First-principles data

We ran DFT-r2SCAN on hexagonal CuS (copper sulfide) (space group P-6m2) and found that its magnetic moment is 0.00 μB/atom.

When Be2Ga2O5 (space group C2221) is calculated with DFT-r2SCAN, the magnetic moment is 0.00 μB/atom.

We ran DFT-r2SCAN on lithium sodalite (Li4Al3Si3O12Cl) and found that its magnetic moment is 0.00 μB/atom.

When rhombohedral Ir3Pd3Pt4H2 (iridium palladium platinum hydride) (space group R-3m) is calculated with DFT-r2SCAN, the magnetic moment is 0.00 μB/atom.

When orthorhombic Pb6CdTeO10 (space group C2221) is calculated with DFT-r2SCAN, the magnetic moment is 0.00 μB/atom.

We ran DFT-HSE06 on orthorhombic NaAg3O2 (sodium silver oxide) (space group Ibam) and found that its magnetic moment is 0.00 μB/atom.

When cubic NaAsF6 (space group Pn-3) is calculated with r2SCAN+rVV10, the magnetic moment is 0.00 μB/atom.

We ran DFT-r2SCAN on rhombohedral Na7LiO4 (sodium lithium oxide) (space group R3m) and found that its magnetic moment is 0.00 μB/atom.

We ran DFT-r2SCAN on monoclinic SbAsO4 (space group P21/m) and found that its magnetic moment is 0.00 μB/atom.

When tetragonal Nb4CuGe3 (niobium copper germanide) (space group I4/mcm) is calculated with DFT-r2SCAN, the magnetic moment is 0.00 μB/atom.

When trigonal Rb2Tl2V2O7 (rubidium thallium vanadium oxide) (space group P-3m1) is calculated with DFT-r2SCAN, the magnetic moment is 0.00 μB/atom.

We ran DFT-r2SCAN on trigonal CsLaW2O8 (cesium lanthanum tungsten oxide) (space group P-3m1) and found that its magnetic moment is 0.00 μB/atom.

We ran DFT-r2SCAN on hexagonal RbFeH3 (rubidium iron hydride) (space group P63/mmc) (remark: the magnetic order is undecided) and found that its magnetic moment is 0.45 μB/atom.

We ran DFT-r2SCAN on rhombohedral Mg-Ni-Sn compound Mg2Ni3Sn2 (space group R3m) and found that its magnetic moment is 0.00 μB/atom.

We ran DFT-PBEsol on tetragonal La2MgSi2 (lanthanum magnesium silicide) (space group P4/mbm) and found that its magnetic moment is 0.00 μB/atom.

When 15R-ZnS (space group R3m) is calculated with DFT-r2SCAN, the magnetic moment is 0.00 μB/atom.

We ran DFT-r2SCAN on orthorhombic Y-Ga compound Y2Ga3 (space group Cmcm) and found that its magnetic moment is 0.05 μB/atom.

When rhombohedral Ba3Hg4Te (barium mercury telluride) (space group R-3m) is calculated with DFT-r2SCAN, the magnetic moment is 0.00 μB/atom.

We ran DFT-r2SCAN on Yb3AuHg2Cd3 (space group P-62m) and found that its magnetic moment is 0.00 μB/atom.

When tetragonal La-Pt-Au compound La4Pt2Au (space group I-42d) is calculated with DFT-PBEsol, the magnetic moment is 0.00 μB/atom.

We ran DFT-r2SCAN on hexagonal Ca-Zn-Sn compound CaZnSn (space group P63mc) and found that its magnetic moment is 0.00 μB/atom.

When YMoB4 (space group Cmmm) is calculated with DFT-r2SCAN, the magnetic moment is 0.00 μB/atom.

We ran r2SCAN+D4 on monoclinic TaNbNF7 (space group P21) and found that its magnetic moment is 0.00 μB/atom.

When cubic BaSrMgTeO6 (space group F-43m) is calculated with DFT-r2SCAN, the magnetic moment is 0.00 μB/atom.

When Ba3MoO6 (space group Fm-3m) is calculated with BEEF-vdW, the magnetic moment is 0.00 μB/atom.

We ran r2SCAN+rVV10 on monoclinic CsI4 (cesium iodide) (space group P21/c) and found that its magnetic moment is 0.00 μB/atom.

We ran DFT-r2SCAN on PdSn2 (space group Fm-3m) and found that its magnetic moment is 0.00 μB/atom.

We ran r2SCAN+rVV10 on B1 CaTe and found that its magnetic moment is 0.00 μB/atom.

When tetragonal KSbTe (space group P4/nmm) is calculated with r2SCAN+rVV10, the magnetic moment is 0.00 μB/atom.

When CuNiCr2O6 (space group R3) is calculated with r2SCAN+U, the magnetic moment is 0.10 μB/atom.

We ran DFT-r2SCAN on hexagonal Hg-Pb-Sn compound HgPb3Sn2 (space group P-62m) and found that its magnetic moment is 0.00 μB/atom.

We ran DFT-PBEsol on LaCuAl4Ge2 (space group P4/mmm) and found that its magnetic moment is 0.00 μB/atom.